DFT results

According to transition-state theory on optB88-vdW//r2SCAN+rVV10, the reaction O-[C5H13O2Si]* + Ru(EtCp)2 → O-Ru(EtCp)* + [C5H13O2Si]EtCp (Ru(EtCp)2 = bis(ethylcyclopentadienyl)ruthenium) at a full inhibitor layer of trimethoxy(propyl)silane (bound by Si(nPr)(OMe)3 + H* → SiC5H13O2* + CH4O; 2.8 per nm²), less one molecule per cell, on amorphous SiO2 with 4.1 OH per nm² (1.45 nm² cell, gas at 10 Pa) (remark: not checked against measurements; from a constrained structure, not a true saddle; one patch of a glass that a learned potential made; the final products' energy is unknown; the slab has a lower form; with estimated vibrations) has a log10 of the net turnover frequency in s⁻¹ at 150 °C, neglecting competing reactions of -52.2, a log10 of the net turnover frequency in s⁻¹ at 250 °C, neglecting competing reactions of -42.8 and a log10 of the net turnover frequency in s⁻¹ at 350 °C, neglecting competing reactions of -36.5.